* thermal CoSi ALD on Co/Si-terminated CoSi(100) using the pulse sequence Co(iPr-dad)2/SiHCl3/H2, doses: 10 Pa for 2 s then 100 Pa for 10 s then 100 Pa for 10 s, with 5 s purges, iPr-dad: 1,4-diisopropyl-1,4-diazabutadiene: a mean-field microkinetic model on rev-vdW-DF2 (worse than guessing on published processes) (remark: this model missed its lab check; growth from the precursor alone may be false; the model has no sink for the precursor's carbon, so any that stays limits growth; some by-products' volatility is assumed; self-limited growth, with solid SiC favoured) net Co loading per cycle at T = 200 °C 1.1 atoms/nm², net Si loading per cycle at T = 200 °C 1.1 atoms/nm²
* thermal ALD of CoSi2 on Si-terminated CoSi2(111) from Co(Me-amd)2, then Si3H8, doses: 10 Pa for 2 s then 100 Pa for 10 s, with 5 s purges, Me-amd: N,N'-dimethylacetamidinate: a mean-field microkinetic model on rev-vdW-DF2 (worse than guessing on published processes) (remark: this model missed its lab check; growth from the precursor alone may be false; the precursor already loosens a ligand as it lands; the model has no sink for the precursor's carbon, so any that stays limits growth; self-limited growth; the amount may depend on the film's assumed reach) net Co loading per cycle at T = 300 °C 27 atoms/nm², net Si loading per cycle at T = 300 °C 53 atoms/nm²